Calculated properties

reaction MoO2I2(g) + 3/8 (CH3)2NNH2(g) → Mo(s) + 3/4 CO2(g) + 3/8 N2(g) + 1/2 H2O(g) + 2 HI(g) / ωB97M-V with measured sublimation enthalpies (remark: this method missed its lab check) / reaction enthalpy at 298 K: -0.72 eV
reaction Ru(tmm)(CO)3(g) + 7 N2O(g) → Ru(s) + 3 CO2(g) + 4 CO(g) + 3 H2(g) + 7 N2(g), tmm: trimethylenemethane / CCSD(T) with measured sublimation enthalpies / reaction enthalpy at 298 K: -18.98 eV
reaction Rh(CH2CHCH2)(CO)2(g) → Rh(s) + 3/2 C2H2(g) + 2 CO(g) + H2(g) / ωB97M-V with measured sublimation enthalpies (remark: this method missed its lab check) / reaction enthalpy at 298 K: 3.06 eV